copper at the (110) twist boundary (Σ3) of bcc molybdenum (on Mo sites, solute coverage 4.75 atoms/nm²) was studied in r2SCAN + Landauer transport (remark: this method missed its lab check on pure metals' clean boundaries; may not be converged), where its segregation-induced change in GB specific resistance equals 0.113 fΩ m², its Sharvin-corrected specific resistance equals 0.873 fΩ m², its R̄ equals 50.3 % and its areal Landauer conductance equals 0.5758 ×10¹⁵ S/m².
Within r²SCAN, an O atom (bonded to 2 In, 1 Ga and 1 Zn; 3.18 Å from the defect) at an O vacancy (charge +2; the missing O was bonded to 1 In, 1 Ga and 1 Zn; nearest metals Zn at 2.3 Å, Zn at 2.8 Å, Ga at 3.0 Å, Ga at 3.0 Å and In at 3.2 Å) in melt-quenched amorphous InGaZnO<sub>4</sub> (quench rate 3 K/ps) (remark: such values missed their lab check; a learned potential made the glass) is found to have an electric quadrupole coupling constant C_Q of the O-17 nucleus of -2.40 MHz and a quadrupolar asymmetry of 0.59.
Within HSE, Br on N's site in Ta3N5 (Cmcm) (on the 8f site with 3 Ta neighbours at a mean 2.01 Å, with the pure elements as reservoirs) (remark: not checked against measurements) is found to have a ΔH<sub>f</sub> (E<sub>F</sub> = E<sub>VBM</sub> + E<sub>g</sub>/2) of 0.84 eV, an energetically most favorable charge state, Fermi level halfway between VBM and CBM of 2 e and a defect formation energy of the +2 charge state for E<sub>F</sub> at the valence band edge of -1.43 eV.
AlI* on Al/Ni-terminated NiAl(110) was studied in detailed balance with unit sticking on RPBE//rev-vdW-DF2 (remark: the same calculation in rev-vdW-DF2 missed its lab check on binding energies), where its base-10 logarithm of the desorption rate constant in s⁻¹ at 200 °C equals -4.8, its base-10 logarithm of the desorption rate constant in s⁻¹ at 300 °C equals -1.2 and its base-10 logarithm of the desorption rate constant in s⁻¹ at 400 °C equals 1.4.
The germanium–carbon complex (Ge<sub>Si</sub>–C<sub>Si</sub>) in 4H-silicon carbide (P6<sub>3</sub>mc) (4H polytype, charge 0, Cs symmetry, local vibrational mode: the 4th highest of 4, mainly a stretch of C-C, in a phonon gap) was studied in r²SCAN (remark: its lab check passed, but had no case like this), where its harmonic frequency ω equals 685 cm-1, its ω<sub>harm</sub> (¹²C → ¹³C at the defect's C) equals 682 cm-1 and its ω<sub>harm</sub> (¹²C → ¹³C at one C 1.68 Å from defect C) equals 673 cm-1.
Within LAK on r2SCAN geometries, an In atom (bonded to 5 O at 2.07 to 2.17 Å) in In-Ga-Zn oxide (amorphous, 4:2:3 metal atomic ratio) (quenched structure 3, no defects) (remark: such values missed their lab check, which had only other elements; a learned potential made the glass) is found to have a ¹¹⁵In NQCC (C_Q) of -250 MHz.
Within r2SCAN+rVV10, normal Si-O bond near the interface of a-HfO<sub>2</sub> on a-SiO<sub>2</sub> (1.3 Å into the amorphous SiO2 from interface 1, total charge 0, reaction: Si-O + HF → Si-F + H-O) (remark: one path at one site in one model; an end point may not be fully relaxed; not checked against measurements) is found to have an E<sub>FS</sub> relative to neutral site + HF(g) of 0.91 eV.
an MFM capacitor at V = 0 (film: Pca21 Hf<sub>0.5</sub>Zr<sub>0.5</sub>O<sub>2</sub> (001), both electrodes: TiN (111) with Ti termination) (8 cation planes thick, ordered alloy, rock-salt TiN strained to fit the film, abrupt single-domain model, polarization counted from cubic fluorite, with 1/2 O removed for each outermost cation at its top interface, polarized away from the top interface) was studied in RPBE on r2SCAN+rVV10 geometries (remark: not checked against measurements; the film became distorted at an interface; the reference film became distorted at an interface; includes any change in the interface's reconstruction), where its uncorrected energy cost of removing oxygen from the stoichiometric interface, with O<sub>2</sub> at 0 K as reference equals 4.75 eV per O removed.
the krypton–osmium neutral-atom pair in isolation (for the lowest-energy unrestricted determinant found) was studied in scalar-relativistic PBE0 (remark: unlike r2SCAN's), where its N<sub>α</sub> − N<sub>β</sub> at R = 0.35 Å equals 0.00.
Within r²SCAN, an In atom (bonded to 5 O; 3.13 Å from the defect) at interstitial H (charge +1; as a hydroxyl; nearest metals Ga at 2.3 Å, Ga at 2.5 Å, In at 2.7 Å, In at 3.1 Å and In at 3.3 Å) in amorphous InGaO_x (In/Ga = 2/1) (remark: not checked against measurements; a learned potential made the glass; includes a lasting rearrangement of the glass; without the cell's charged background, about 0.2 eV higher per unit of positive charge; with the core hole its sign may differ) is found to have an initial-state In 1s core-level binding energy shift relative to the In average in the defect-free film of -0.20 eV and an In 1s binding energy shift in the initial-state approximation, relative to the same atom without the defect of -0.07 eV.
Within scalar-relativistic r2SCAN, the tellurium–rhenium neutral-atom pair in isolation (for the lowest-energy unrestricted determinant found) (remark: spin-contaminated, so the true ground state's may differ) is found to have a N<sub>α</sub> − N<sub>β</sub> at R = 0.45 Å of 1 and a N<sub>α</sub> − N<sub>β</sub> at R = 0.5 Å of 1.
O atoms randomly occupying interstitial sites in cubic aluminum (Fm-3m) (c = 2.9/100 per lattice site) was studied in GGA-PBEsol, where its DOS at E<sub>F</sub> equals 0.39 states/(eV atom).
W(NtBu)2(NMe2)2 adsorbed on bare cubic TaN(100), distorted (0.65 intact molecules per nm²) was studied in vdW-DF2 (remark: the thin slab distorts; the surface is metastable, as it has a lower form; at best metastable, as a reacted form is lower in r2SCAN+rVV10; a bond of the surface opens), where its shortest W-N bond length between adsorbate and surface equals 1.98 angstrom.
the gas-phase dissociative electron attachment e⁻ + SiCpH2 → SiCpH + H⁻ was studied in PBE0-D3(BJ)//ωB97X-D3(BJ) (remark: not checked against measurements), where its thermochemical threshold at 0 K equals 1.59 eV.
solid Cu(C7H12NS2)2 (C7H12NS2 has SMILES S=C([S-])N1CCCCCC1) (molecular crystal, space group P21/c, 2 formula units per primitive cell) was studied in rev-vdW-DF2, where its mean Cu–S bond distance equals 2.316 angstrom, its intermolecular d<sub>min</sub>(H···H) equals 2.12 angstrom, its shortest intermolecular d(S···H) equals 2.84 angstrom, its intermolecular d<sub>min</sub>(S···S) equals 3.59 angstrom and its shortest intermolecular d(Cu···C) equals 3.57 angstrom.
Within GGA-PBEsol, rutile TiO2 with 1 W for Ti and 2 N for O in 8 formula units (lowest arrangement found, stress-free, space group Cm, the ideal rutile cell's axes a ≤ b) (remark: not checked against measurements; the cell is polar, so this may be a frozen ferroelectric's response; undoped rutile TiO2 comes out much too soft; includes local shifts around the defects) is found to have an ionic polarization calculated from formal charges of 21.6 μC/cm2.